TiSiC2 (space group P-4m2, no. 115), +0.8% uniaxial strain along [100]; DFT (r2SCAN); calculated direct gap E_g,dir: 0.857 eV
Y2Ga2AlSb5 (space group R3m, no. 160); OFR2; calculated direct gap E_g,dir: 0.450 eV
Rb2MgGeTe4 (space group I-42m, no. 121), +0.8% biaxial strain in the (100) plane; DFT (r2SCAN); calculated direct gap E_g,dir: 1.254 eV
Mg2ZnAs2 (space group P3m1, no. 156), -2.25% biaxial strain in the (0001) plane; hybrid DFT (HSE06); calculated direct gap E_g,dir: 1.718 eV